{"compound": "GaAlSb2", "space_group": "P3m1", "method": "r2SCAN meta-GGA", "m_h* (harmonic average over directions) [m_0]": 0.128}
{"compound": "ordered Ca0.5Sr0.5TiO3", "space_group": "Amm2", "system": "-3% biaxial strain in the (001) plane, other dimensions held", "method": "r2SCAN meta-GGA", "m_h* (harmonic average over directions) [m_0]": 1.180, "mean in-plane normal stress in the tension-positive convention [GPa]": -15.28}
{"compound": "Al3YO6", "space_group": "R3", "method": "DFT (PBE)", "remark": "doubtful", "m_h* (harmonic average over directions) [m_0]": 1.062}
{"compound": "ordered Mg0.2Zn0.8S", "space_group": "R3m", "system": "+3% biaxial strain in the (0001) plane", "method": "DFT (PBE)", "m_h* (harmonic average over directions) [m_0]": 0.480, "strain energy [meV per atom]": 14.65, "mean in-plane normal stress in the tension-positive convention [GPa]": 3.617}
{"compound": "In2Al2P3As", "space_group": "R3m", "system": "-2.4% biaxial strain in the (0001) plane", "method": "RPBE", "m_h* (harmonic average over directions) [m_0]": 0.248}
{"compound": "maricite-type MnNaPO4", "system": "-0.5% biaxial strain in the (100) plane", "method": "DFT (PBEsol)", "remark": "not the ground state; doubtful", "m_h* (harmonic average over directions) [m_0]": 4.701}
{"compound": "Ta2O5", "space_group": "Cmmm", "system": "+3% biaxial strain in the (001) plane, other dimensions held", "method": "SCAN", "m_h* (harmonic average over directions) [m_0]": 2.304}
{"compound": "ordered Ga0.4Al0.6Sb", "space_group": "I-4m2", "system": "at 6 GPa", "method": "DFT (PBE)", "m_h* (harmonic average over directions) [m_0]": 0.166}
{"compound": "Cu5Cl3Br2", "space_group": "Immm", "method": "GFN1-xTB (tight binding)", "remark": "doubtful", "m_h* (harmonic average over directions) [m_0]": 2.658}
{"compound": "Al5Ga2As7", "space_group": "C2", "system": "-3% biaxial strain in the (100) plane", "method": "DFT (PBEsol)", "m_h* (harmonic average over directions) [m_0]": 0.201, "strain energy [meV per atom]": 16.60, "mean in-plane normal stress in the tension-positive convention [GPa]": -3.915}
{"compound": "Sn3ZrS8", "space_group": "R-3m", "method": "GLLB-SC", "m_h* (harmonic average over directions) [m_0]": 1.057}
{"compound": "GeSiN2O", "space_group": "P21", "system": "+1.5% biaxial strain in the (100) plane", "method": "DFT (PBE)", "remark": "doubtful", "m_h* (harmonic average over directions) [m_0]": 7.201}
{"compound": "MoTiNa2O6", "space_group": "Pmm2", "method": "DFT (PBE)", "remark": "doubtful", "m_h* (harmonic average over directions) [m_0]": 1.729}
{"compound": "ordered Cs0.5Rb1.5Se3", "space_group": "Cm", "system": "-4.5% biaxial strain in the (001) plane, other dimensions held", "method": "DFT-LDA", "m_h* (harmonic average over directions) [m_0]": 0.992}
{"compound": "Ti3Lu4O12", "space_group": "R-3", "system": "-2% biaxial strain in the (0001) plane", "method": "r2SCAN meta-GGA", "remark": "doubtful", "m_h* (harmonic average over directions) [m_0]": 1.758}
{"compound": "Al2GaSbAs2", "space_group": "I-4m2", "system": "at 4 GPa", "method": "DFT (PBE)", "m_h* (harmonic average over directions) [m_0]": 0.172}
{"compound": "ZrNCl", "space_group": "R-3m", "system": "-1.5% biaxial strain in the (0001) plane", "method": "r2SCAN meta-GGA", "m_h* (harmonic average over directions) [m_0]": 0.876}
{"compound": "wurtzite MgTe", "space_group": "P63mc", "method": "r2SCAN+SOC", "m_h* (harmonic average over directions) [m_0]": 0.447}
{"compound": "ordered Cd0.75Zn0.25Se", "space_group": "P3m1", "system": "-2.25% biaxial strain in the (0001) plane", "method": "DFT (PBE)", "m_h* (harmonic average over directions) [m_0]": 0.211, "strain energy [meV per atom]": 7.200, "mean in-plane normal stress in the tension-positive convention [GPa]": -1.866}
{"compound": "S", "space_group": "P3221", "system": "+1.5% biaxial strain in the (0001) plane, other dimensions held", "method": "rev-vdW-DF2", "m_h* (harmonic average over directions) [m_0]": 1.591, "strain energy [meV per atom]": 0.574, "mean in-plane normal stress in the tension-positive convention [GPa]": 0.350}
{"compound": "KLaTi2O6", "space_group": "P4/mmm", "system": "-2.4% biaxial strain in the (001) plane", "method": "AM05", "remark": "doubtful", "m_h* (harmonic average over directions) [m_0]": 1.121}
{"compound": "GaIn2P3", "space_group": "I-4m2", "method": "rVV10", "m_h* (harmonic average over directions) [m_0]": 0.141}
{"compound": "ordered BaZr0.5Hf0.5O3", "space_group": "P4/mmm", "method": "WC", "remark": "doubtful", "m_h* (harmonic average over directions) [m_0]": 1.171}
{"compound": "YSc2In2N5", "space_group": "Imm2", "system": "-2% biaxial strain in the (001) plane", "method": "DFT-LDA", "m_h* (harmonic average over directions) [m_0]": 0.349, "strain energy [meV per atom]": 12.96, "mean in-plane normal stress in the tension-positive convention [GPa]": -8.799}
{"compound": "W4S7Te", "space_group": "Cm", "system": "+0.8% uniaxial strain along [100]", "method": "PBE+D3(BJ)", "m_h* (harmonic average over directions) [m_0]": 0.741, "strain energy [meV per atom]": 0.741, "uniaxial stress (+ tensile, − compressive) [GPa]": 1.690}
{"compound": "SnSe", "system": "sheet, -1% biaxial strain in its plane", "method": "DFT (PBE)", "m_h* (harmonic average over directions) [m_0]": 0.118, "strain energy [meV per atom]": 1.545, "average in-plane stress σ_2D (+ tensile, − compressive) [N/m]": -0.525}
{"compound": "Tl2CO3", "space_group": "C2/m", "system": "+1.5% biaxial strain in the (010) plane", "method": "r2SCAN meta-GGA", "m_h* (harmonic average over directions) [m_0]": 2.381, "strain energy [meV per atom]": 0.717, "mean in-plane normal stress in the tension-positive convention [GPa]": 0.647}
{"compound": "K2BiCPO7", "space_group": "P21/m", "system": "+4.5% uniaxial strain along [100]", "method": "optB88-vdW", "remark": "doubtful", "m_h* (harmonic average over directions) [m_0]": 1.440}
{"compound": "Mo2S3Se", "space_group": "P21/m", "system": "+1.5% uniaxial strain along [010], other dimensions held", "method": "PBE+D3(BJ)", "m_h* (harmonic average over directions) [m_0]": 0.763, "strain energy [meV per atom]": 2.393, "uniaxial stress (+ tensile, − compressive) [GPa]": 3.075}
{"compound": "ordered Mg0.375Zn0.625S0.125Se0.875", "space_group": "Pm", "method": "TPSS", "m_h* (harmonic average over directions) [m_0]": 0.374}
{"compound": "MnCuO2", "space_group": "P-1", "system": "-1.2% biaxial strain in the (100) plane", "method": "DFT (PBEsol)", "remark": "doubtful", "m_h* (harmonic average over directions) [m_0]": 2.206}
{"compound": "ordered Sb2Se1.5Te1.5", "space_group": "Pmn21", "system": "+1% biaxial strain in the (010) plane, other dimensions held", "method": "DFT-LDA", "m_h* (harmonic average over directions) [m_0]": 0.677}